Computed values

| crystal | symmetry | theory | K0 [GPa] |
|---|---|---|---|
| TiNi7Li3O11 | P1 | r2SCAN meta-GGA | 170 |
| Mo5N4 | R-3m | r2SCAN meta-GGA | 357 |